Calculated properties

LuSr2AsO6 (C2/m) was studied in PBEsol (remark: doubtful), where its hole eff. mass (directional harmonic avg.) equals 2.187 m_0.